Computed values

PBEsol ΔSCF on r2SCAN+rVV10 geometries predicts that a surface N atom (bonded to 5 Ti, and to W of the adsorbate; level with the adsorbate-free surface's top heavy atom) beside the adsorbed product of the step W(NtBu)2(NMe2)2 → W(NtBu)2(NMe2)* + NMe2* on clean TiN(100) surface (coverage 0.86 per nm²) (remark: its lab check passed, but had no case like this; the product may have lower forms) has an E_B(N 1s) (E_F = 0, calibrated to one experimental line) of 397.92 eV and a N 1s core-level shift with respect to the substrate line of 0.49 eV.